Compound  Space group  Functional  G [GPa]  Young's modulus E [GPa]
hexagonal Ti₄GeN₃  P6₃/mmc, #194  GGA-PBEsol  142  352
Ni3In7  Im-3m  r²SCAN  48  121
L21 InZrCu₂  -  GGA-PBEsol  57  149
tetragonal BiPbGa  I4mm, #107  r2SCAN+rVV10  8  22
hexagonal Bi₂Sc₃Te  P6₃/mmc, #194  r2SCAN+rVV10  39  98
orthorhombic ZnTi₃N  Cmcm, #63  r2SCAN+rVV10  109  268
monoclinic NiMgGe₂O₆  C2/c, #15  r2SCAN+U  71  182
tetragonal ZrHf₂Ge₂  P4/mbm, #127  r²SCAN  89  220
HfSnO4  P2/c  r2SCAN+U  88  230
HgCdTeSe  R3m  r2SCAN+rVV10  13  36
Y2Ge2O7  P-1  r²SCAN  51  133
rhombohedral TiZnF₆  R-3, #148  r²SCAN  29  59